[PBE] AlCu₂InO₄ (space group Imm2, No. 44), under biaxial strain of +1% in the (100) plane, other dimensions fixed: effective mass of electrons = 0.51 m_e
[r2SCAN+D3(BJ)] ordered Ga₀.₅Al₀.₅P (space group P4̄m2, No. 115), under biaxial strain of -2.4% in the (100) plane, other dimensions fixed: effective mass of electrons = 0.39 m_e
[PBE+U] MgNi₂O₃ (space group P3̄m1, No. 164): effective mass of electrons = 0.32 m_e
[r2SCAN] LiBiV4O12 (space group P-1), at 5 GPa (remark: doubtful): effective mass of electrons = 2.19 m_e
[PBE] InS, ultrathin sheet: effective mass of electrons = 0.24 m_e
[optB88-vdW] HgMgO₈W₂ (space group P2, No. 3): effective mass of electrons = 1.70 m_e
[PBEsol] O₆PbY₂Zr (space group R32, No. 155): effective mass of electrons = 0.94 m_e
[PBE] O₃SrZr (space group Imma, No. 74): effective mass of electrons = 0.64 m_e
[GFN1-xTB (tight binding)] MoS₃SeW (space group P3m1, No. 156), uniaxially strained by +3% along [11̄00]: effective mass of electrons = 0.95 m_e
[PBEsol] NbO₄Sc (space group P4̄m2, No. 115) (remark: doubtful): effective mass of electrons = 0.60 m_e
[PBEsol] AlN₄Y₃ (space group P3m1, No. 156), same cell size and shape as In₃AlN₄: effective mass of electrons = 0.35 m_e
[LDA] Sn4NF4Cl (space group Cm): effective mass of electrons = 0.29 m_e